Computed values

Calculations on In4C in P-1 with r2SCAN meta-GGA yield an E_f of 0.01 eV atom⁻¹.
With r2SCAN+U+rVV10, we obtain for CuFeSc2O5 in P-6m2 an E_f of -2.73 eV atom⁻¹.